harmonic transition-state theory on RPBE//rev-vdW-DF2 run on F atom transfer from adsorbed SiF3I to the Si-terminated (112) surface of tetragonal WSi2, leaving SiF2I* (remark: the reactant is unbound in this method, so this means little) finished: log10 k_fwd (s⁻¹) at 200 °C = 0.1, log10 k_fwd (s⁻¹) at 300 °C = 2.2, log10 k_fwd (s⁻¹) at 400 °C = 3.7
PBEsol on r2SCAN+rVV10 geometries run on slab model of the tetragonal Hf0.5Zr0.5O2 (112) surface (P42/nmc, free-standing, 16 cation layers), Miller indices referred to a 3.6 × 3.6 × 5.2 Å cell, alternating Hf and Zr planes, clean surface (remark: not checked against measurements) finished: energy of the parent bulk crystal relative to the bulk monoclinic (P21/c) phase = 106.6 meV per cation
transition-state theory on r2SCAN+rVV10 run on Ru (0001), bare, reaction OctSH → C8H17S* + H* (by C-H scission; OctSH = 1-octanethiol), in-plane cell area 1.57 nm², pressure of the gas 10 Pa (remark: this method missed its lab check on sticking probabilities; assumes that the H is carried off; crowded by its periodic images; with estimated vibrations) finished: log₁₀ of the net reaction rate per surface site (s⁻¹) at 150 °C, side reactions ignored = 4.2, log₁₀ of the net reaction rate per surface site (s⁻¹) at 250 °C, side reactions ignored = 4.3, log₁₀ of the net reaction rate per surface site (s⁻¹) at 350 °C, side reactions ignored = 4.2, log₁₀ of the net reaction rate per surface site (s⁻¹) at 450 °C, side reactions ignored = 4.2
HSE06 run on diamond cubic Si [Fd-3m], interstitial Ti, charge +1, spin 3/2, about Td symmetry, nucleus: Si with 4 Si at 2.35 to 2.36 Å, 5.95 Å from the atom with the most spin, mean of 12 alike (remark: the isotropic part lacks core polarization) finished: ²⁹Si principal hyperfine coupling constant (smallest in magnitude) = -2.17 MHz, median-magnitude eigenvalue of A(²⁹Si) = -2.18 MHz, ²⁹Si HF tensor principal value Aii (largest in magnitude) = -2.70 MHz